At the r2SCAN+rVV10 level, C6H12O4 (P2/c, no. 13) shows a distance to the next valence band of 0.00 eV.